Computed values

Formula, Space group, Theory, Result
lanthanum cerium oxide (La2Ce4O11), C2/m, r²SCAN, ΔHf -3.7 eV per atom
WNb11RhBi3O36, P1, r²SCAN, mean atomic volume 13 Å³ per atom
Sc4S4Br, I4/m, r²SCAN, total magnetic moment per atom 0.0 μ_B/atom
HgMg3B6O13, Cm, r²SCAN, bulk modulus B 177 GPa